{"formula": "tetragonal Ni2GeO4", "sg": "I4_1/amd", "case": "In_{Ge}, 1/4 substitution", "xc": "r²SCAN", "net spin moment of the cell [μB]": 15, "largest spin moment on one atom [μB]": 1.632}
{"formula": "monoclinic La2Pt8P", "sg": "Cm", "case": "Pt_{La}[0], periodic cell with 33 atoms", "xc": "r²SCAN", "mean outward shift of the defect site's first shell of neighbours [Å]": -0.020, "largest shift of a host atom [Å]": 0.231}
{"formula": "monoclinic Nb2VS6", "sg": "Cm", "xc": "GGA-PBEsol", "magnetic moment [μB/atom]": 0.21}
{"formula": "tetragonal Ta2Ru3IrAl2", "sg": "P4mm", "case": "(110) surface, film thickness 6.5 Å", "xc": "r²SCAN", "mean distance to the nearest neighbour [Å]": 2.604, "distance between the film's outermost nuclei [Å]": 4.646, "shortest distance between two atoms [Å]": 2.530}